Computed values

formula, symmetry, system, theory, remark, result
attack of aqueous HF on Si(SiH3)(SnH3)(OH)–H (molecular model of SiGeSn) with Si–H bond rupture, -, "with 3 extra explicit water molecules and 1 M etchant, via an associative route", r2SCAN-D4/SMD//B3LYP-D4, this method missed its lab check; the change with temperature is unreliable, log10 of the reaction rate per bond in 1/s from the Eyring equation at 80 °C with 1 M etchant 3.6
amorphous SiO2 with 4.1 OH per nm², -, "reaction O-H* + MoCl5 → O-MoCl4* + HCl at a full inhibitor layer of (tert-butyl)(dimethylamino)dimethylsilane (bound by SiMe2(tBu)(NMe2) + H* → SiC6H15* + C2H7N; 2.1 per nm²), less one molecule per cell,, 1.45 nm² cell, gas at 10 Pa", transition-state theory on r2SCAN+rVV10, not checked against measurements; one patch of a glass that a learned potential made; the slab has a lower form; with estimated vibrations, "Arrhenius activation energy of the reaction from the adsorbed state at 400 °C 0.90 eV; log10 of the prefactor of the reaction from the adsorbed state in s⁻¹ at 400 °C 13.2; log10 of the forward rate constant from the adsorbed state (s⁻¹) at 400 °C 6.4; log10 of the rate constant of the reverse reaction in s⁻¹ at 400 °C 6.9; Arrhenius desorption energy E_des of the gaseous product, T = 400 °C 0.48 eV; log10 of the prefactor of desorption of the gaseous product in s⁻¹ at 400 °C 14.3"
amorphous Al2O3 with 7.2 OH per nm², -, "reaction O-H* + SiMe2(nOct)(NMe2) → O-SiMe2(nOct)* + HNMe2 (SiMe2(nOct)(NMe2) = (dimethylamino)dimethyl(octyl)silane), 2.22 nm² cell, gas at 10 Pa", transition-state theory on rev-vdW-DF2//r2SCAN+rVV10, this method missed its lab check on sticking probabilities; a lower path may exist; crowded by its periodic images; one patch of a glass that a learned potential made; the slab has a lower form, Arrhenius activation energy of the reaction from the adsorbed state at 250 °C 1.08 eV; log10 of the forward rate constant from the adsorbed state (s⁻¹) at 250 °C 2.7
O vacancy with added H near the amorphous Al2O3/amorphous InGaZnO4 interface, -, "2.0 Å deep in a-Al2O3, measured from interface 1", r2SCAN, one site in one model; shallow levels aren't counted; the passivant doesn't stay bonded at the defect; includes a wider rearrangement of the stack; its depth differs with its charge, charge state stable throughout the band gap of amorphous InGaZnO4 3 e
bare Mo(110), -, "C atom (in C4H4S; bonded to H and 2 C, and to Mo of the surface; C-C 1.43 to 1.44 Å, C-surface Mo 2.25 Å) of reacted thiophene (rearranged), coverage 0.89 per nm²", r2SCAN ΔSCF on r2SCAN+rVV10 geometries, not checked against measurements; other products may be lower, "core-level C 1s binding-energy shift (relative to C bonded to H and 2 C in gaseous thiophene, after adding the adsorbate-free surface's work function) -1.54 eV; initial-state part of the C 1s shift (relative to C bonded to H and 2 C in gaseous thiophene, after adding the adsorbate-free surface's work function) 1.45 eV; final-state (screening) part of the C 1s shift (relative to C bonded to H and 2 C in gaseous thiophene, after adding the adsorbate-free surface's work function) -2.99 eV"
amorphous In-Zn-O with In:Zn = 1:2, -, "In atom (bonded to 6 O; 3.22 Å from the defect) at interstitial H (charge -1; as H on metal; nearest metals Zn at 1.6 Å, In at 2.3 Å, In at 2.5 Å, Zn at 2.8 Å and In at 3.1 Å)", r2SCAN, "not checked against measurements; a learned potential made the glass; the structure isn't a minimum in HSE06; usually not the lowest form at this charge; includes a lasting rearrangement of the glass; without the cell's charged background, about 0.2 eV higher per unit of positive charge; with the core hole its sign may differ", "initial-state In 1s core-level shift (CLS) from the mean In binding energy in the defect-free film -0.31 eV; In 1s binding energy shift in the initial-state approximation, relative to the same atom without the defect -0.34 eV"
H at an interstitial site in amorphous In-Ga-Zn oxide (In:Ga:Zn = 1:4:1 at. ratio), -, "simulation cell of 174 atoms, sample ID 7", r2SCAN + transition-state theory, "a learned potential made the glass; the activation energy is too high, to judge by measurements", "log10(D [cm²/s]) (q = +1, T = 100 °C) -18.3; log10(D [cm²/s]) (q = +1, T = 200 °C) -14.8; log10(D [cm²/s]) (q = +1, T = 300 °C) -12.6; log10(D [cm²/s]) (q = +1, T = 400 °C) -11.0"
KNb4O6, P4/mmm, r2SCAN structure, PBEsol + Boltzmann transport with a constant mean free path, the same calculation in r2SCAN missed its lab check, "low-field Hall coefficient R_0 for H ∥ a at T = 295 K 1.53 ×10⁻¹⁰ m³/C; R_H (ordinary, B → 0, B ∥ c, T = 295 K, negative if electron-like) 2.05 ×10⁻¹⁰ m³/C; low-field ordinary Hall constant at 295 K, averaged over field directions (positive if hole-like) 1.70 ×10⁻¹⁰ m³/C"
polar orthorhombic (Pca21) Hf0.5Zr0.5O2 with Sc on 18.8% of the cation sites and compensating vacancies on 4.69% of the O sites, -, "stress-free, one quasi-random Hf13Zr13Sc6O61 cell, single domain, axis 1 the long one and 3 along the polarization as counted from fluorite", r2SCAN, not checked against measurements; the polar phase is strongly distorted; a more distorted form of the stress-free polar phase is lower, stiffness coefficient C44 62 GPa; stiffness coefficient C55 49 GPa; stiffness coefficient C66 79 GPa
reaction HCl* → Cl* + H* on Al-terminated θ-CuAl2(001) precovered with 5.5 Cl per nm², -, supercell area of 1.46 nm², rev-vdW-DF2, this method missed its lab check on clean surfaces' barriers; any barrier to entering the layer is left out, transition-state energy referenced to the vapour-phase reactant 0.00 eV
excess oxygen atom in a-Ta75Si25, -, "ground-state site, average across supercells", r2SCAN, a learned potential made the glass, distance from O to the nearest host atom 2.10 Å; coordination number of O 5.3
amorphous InGaZnO4 with a low mass density of 5.24 g cm⁻³, -, "Ga atom (neighbours O at 1.81, 1.84 and 1.87 Å; H at 1.62 Å; nearest metal Zn at 3.13 Å; 1.6 Å from the defect) at an O vacancy holding one H (charge +1; as H on metal; the missing O was bonded to 1 In, 1 Ga and 1 Zn; nearest metals Ga at 1.6 Å, Zn at 2.1 Å, In at 2.5 Å, Zn at 3.0 Å and In at 3.6 Å)", r2SCAN ΔSCF, "not checked against measurements; a learned potential made the glass; without the cell's charged background, about 0.2 eV higher per unit of positive charge", "E_B(Ga 2p) − ⟨E_B(Ga 2p, defect-free film)⟩ 0.35 eV"
Ru, P6_3/mmc, "freestanding 1.35-nm-thick (11-20)-oriented thin film, 10-layer slab", r2SCAN, "magnetic here, unlike the bulk, perhaps spuriously; functionals differ widely on its moments", N(E_F) 0.934 states/(eV atom)
"amorphous Si3N4, surface groups: 4.3 NH2/nm² + 4.3 NH/nm²", -, "reaction RuO4 → RuO4* (in which the surface's Si-N bond parts) at a full inhibitor layer of pivalic acid (bound by tBuCOOH + NH2* → C5H9O2* + NH3; 3.4 per nm²), in-plane cell area 1.16 nm², pressure of the gas 10 Pa", transition-state theory on HSE06-D3(BJ)//r2SCAN+rVV10, "not checked against measurements; a structure isn't fully relaxed; from a constrained structure, not a true saddle; its edge-sharing tetrahedra may be unusually reactive; its electronic state is in doubt; one patch of a glass that a learned potential made; other bonds change too; the slab has a lower form; with estimated vibrations", log10 of the forward rate constant from the adsorbed state (s⁻¹) at 250 °C -14.3
a-In2O3, -, "In atom (neighbours O at 2.11, 2.21, 2.22, 2.23, 2.45 and 2.51 Å; H at 1.92 Å; nearest metal In at 3.33 Å; 1.92 Å from the defect) at an O vacancy holding one H (charge -1; as H on metal; the missing O was bonded to 3 In; nearest metals In at 1.8 Å, In at 1.9 Å, In at 2.2 Å, In at 3.5 Å and In at 3.5 Å)", LAK on r2SCAN geometries, "such values missed their lab check, which had only other elements; a learned potential made the glass; it may ionize in a larger cell; metals trap two of the electrons, and in HSE06 such forms are almost never as stable as charge +1", ¹¹⁵In quadrupolar coupling constant C_Q 211 MHz; EFG asymmetry parameter η 0.47
Nb, Im-3m, In on Nb's site, r2SCAN, the same calculation in PBEsol missed its lab check, "one third of the trace of the isotropic elastic dipole tensor, Tr(P)/3 (positive if the defect expands the lattice) 3.4 eV"